Calculated properties

| Compound | Case | Functional | Remark | Result |
|---|---|---|---|---|
| O adatom on the Mo(110) surface with an initial Br areal density of 3.6 nm⁻² | slab cell with a surface area of 1.12 nm² | rev-vdW-DF2 | - | net Bader charge on the adsorbate -1.07 e; work function change on adsorption 0.07 eV; highest harmonic wavenumber of the adsorbate 508 cm-1 |
| a-TiO2 (4.1 OH/nm²) | methoxo(methyl)bis(methylcyclopentadienyl)hafnium adsorbed, in-plane cell area 1.46 nm² | transition-state theory on r2SCAN+rVV10 | not checked against measurements; one patch of a glass that a learned potential made | Arrhenius activation energy of molecular desorption (250 °C) 1.48 eV; log10 of the prefactor of molecular desorption in s⁻¹ (250 °C) 21.9; log10 of the rate constant of molecular desorption in s⁻¹ (150 °C) 4.2; log10 of the rate constant of molecular desorption in s⁻¹ (250 °C) 7.6; log10 of the rate constant of molecular desorption in s⁻¹ (350 °C) 9.9; log10 of the rate constant of molecular desorption in s⁻¹ (450 °C) 11.5 |